compound & symmetry & method & result \\
\hline
monoclinic TaCrP$_4$ & Cm & r2SCAN & N(E$_F$) including spin-orbit coupling 0.25 per eV per atom; cohesive energy with SOC 4.57 eV per atom \\
monoclinic CePr$_3$Pm$_2$N$_6$ & C2/m & r2SCAN & R(450 nm) 28 %; R(550 nm) 27 %; R(633 nm) 25 %; R(650 nm) 25 % \\